Compound & System & Theory & Remark & Mean bond length of NH2 bound to 1 cation (at the surface) [Å] & Mean Bader charge of NH2 bound to 1 cation (at the surface) [e] & Mean Bader charge of NH3 bound to no cations (at the surface) [e] & Mean bond length of NH3 bound to 1 cation (at the surface) [Å] & Mean Bader charge of NH3 bound to 1 cation (at the surface) [e] & Mean bond length of O bound to 3 cations (at the surface) [Å] \\
\hline
a free-standing (100) film of 8 cation layers cut from tetragonal (P42/nmc) Hf0.5Zr0.5O2 & indexed on a 3.6 × 3.6 × 5.2 Å cell, Hf and Zr in alternate planes, with 3 NH3 taken up on each face per 37 Å² cell & r2SCAN+rVV10 & not checked against measurements & 2.16 & -0.66 & -0.01 & 2.31 & 0.05 & 2.11 \\